r²SCAN predicts that Mg2SnSiN4 [I-42m] (at 3 GPa) has a CBM effective mass of 0.26 m₀.
GGA-PBEsol predicts that Mg8Pd2Ag4SnSi [No. 12] (under 9 GPa) has a calculated E_gap of 0.00 eV.